First-principles data

| Compound | Symmetry | Method | Modulus of rigidity [GPa] | Elastic modulus (E) [GPa] | Transverse contraction ratio | D<sub>calc</sub> [g/cm³] | K [GPa] | Ranganathan–Ostoja-Starzewski anisotropy index |
|---|---|---|---|---|---|---|---|---|
| GaNiPdPt | Pmmm | r2SCAN | 77.6 | 206 | 0.33 | 13.1 | 201 | 0.61 |
| NdRhSn | P-62m | r2SCAN | 33.3 | 90.6 | 0.36 | 9.11 | 108 | 0.61 |